{"compound": "ZrSe2", "system": "sheet", "method": "LDA", "ionization potential [eV]": 5.7}
{"compound": "InTe", "system": "two-dimensional (2D) nanosheet", "method": "HSE06@PBE", "ionization potential [eV]": 5.8}
{"compound": "ScSbSeTe2", "system": "two-dimensional (2D) nanosheet", "method": "r2SCAN", "ionization potential [eV]": 5.2}
{"compound": "GeBi2Te4", "system": "two-dimensional (2D) nanosheet", "method": "r2SCAN", "ionization potential [eV]": 5.4}